DFT results

Within rev-vdW-DF2, the band of the antisymmetric C-H stretch of CH3 bonded to Si (6 modes per cell) at the reacting site before the step O-SiMe3* + HfCl4 → O-HfCl3* + SiMe3Cl (earlier: SiMe3(NMe2) binds at O-H and loses NMe2 as HNMe2) on (101)-oriented alpha-cristobalite SiO₂ with 4.9 Q3 Si-OH surface sites per nm² (computational cell 1.6 nm² in area) (remark: not checked against measurements) is found to have a surface-normal component of the infrared intensity per cell of 14 km/mol.